Computed values

r2SCAN+SOC predicts that neutral Vac<sub>V</sub> (site 2 of 3) in Mo<sub>4</sub>WV<sub>3</sub> (P4/mmm) (supercell of 32 atoms) has a density of states within about 0.4 eV of the Fermi energy of 0.725 states/eV per atom.

DFT-PBEsol predicts that In<sub>4</sub>Cu<sub>4</sub>TeSe<sub>3</sub>S<sub>4</sub> (P1) has a V/N of 22.9 Å^3/atom.

DFT-PBEsol gives an alpha-TeVO<sub>4</sub>(001) slab (12.1 Å thick) a surface energy σ of 0.54 J m⁻².

DFT-PBEsol predicts that BiY<sub>4</sub>Te<sub>3</sub> (I4/mmm) has a single-crystal elastic constant C33 of 170.2 GPa, a single-crystal elastic constant C44 of 12.39 GPa, a ν<sub>H</sub> of 0.311, a polycrystalline longitudinal sound velocity of 3.917 km/s, a transverse acoustic velocity v<sub>T</sub> in polycrystalline form of 2.053 km/s and a θ<sub>D</sub> from elastic constants of 223.4 K.

rVV10 predicts that a neutral Se-on-S antisite (site 3 of 3) in Hf5S3Se5Te2 (P3m1) (45-atom cell) has a density of states within about 0.4 eV of the Fermi energy of 0.244 states/eV per atom.

DFT-HSE06 gives IrRe<sub>3</sub>Ta<sub>4</sub> (Pmmm) a density of states within about 0.4 eV of the Fermi energy of 0.461 states/eV per atom, a Hill shear modulus of 150.1 GPa, a Hill-averaged Young's modulus of 386.7 GPa, a frequency of the highest optical mode at Γ in the computed cell of 213.8 cm-1, a ν<sub>H</sub> of 0.288 and a polycrystalline longitudinal sound velocity of 5.148 km/s.

DFT-r2SCAN gives Se<sub>S</sub> (next to 1 Ge) in Ag<sub>2</sub>GeS<sub>3</sub> (Cmc2<sub>1</sub>) (substituted fraction x = 1/24) a lattice parameter along the a axis of 11.85 angstrom, a cell length b of 7.054 angstrom, a unit cell dimension c of 6.453 angstrom, a mean dopant–nearest-neighbour distance of 2.302 angstrom and a per-atom volume change ΔV/V<sub>0</sub> of 0.512 %.

DFT-r2SCAN gives Rb5KMo2Se8 (No. 111) a maximum local spin moment of 0.900 Bohr magnetons.